Calculated properties

## tetragonal HfZrSiGeO8 [I-4, No. 82]
HSE06+D3(BJ) results
remark: doubtful: it includes the strain energy of another functional's geometry
enthalpy of mixing ΔH_mix from the I-4 end members HfZrGe2O8 and HfZrSi2O8: 5.105 meV/atom